Computed values

RPBE//rev-vdW-DF2 gives AlBrCl_ad → AlBr_ad + Cl_ad on Al-terminated γ-TiAl (110) an activation barrier from the adsorbed reactant of 0.32 eV.